{"formula": "NaLaScNbO₆", "sg": "C2/m", "case": "uniaxial [100] strain of +2%", "xc": "GGA-PBE", "calculated energy band gap [eV]": 3.05}